Calculated properties

1. Hf in the Rh matrix at −0.8 GPa and a temperature of 710 °C: our DFT code (LDA) (remark: positive pressure is hydrostatic tension) binding energy between a solute atom and a vacancy 0.113 eV, solute–vacancy exchange migration energy Em 1.11 eV, relaxation volume V_rel of the solute atom 5.19 Å3, log base 10 of the solute diffusivity in square centimeters per second -20.07
2. SnO with Na impurities at 10^19.1 cm⁻³, grown at 620 °C under conditions corresponding to 1 on a scale from anion-poor (0) to anion-rich (1): VASP (PBEsol with hybrid band edges) log10 of the hole concentration in cm⁻³ 18.95, log₁₀ of the concentration of compensating charges in cm⁻³ 15.1, supersaturation of the dopant -0.0110 eV